Simulation summary

Formula & Symmetry & Method & Hole mass (harmonic mean over directions) [m_e] \\
\hline
Ga2AlBP4 & P3m1 & r2SCAN & 0.321 \\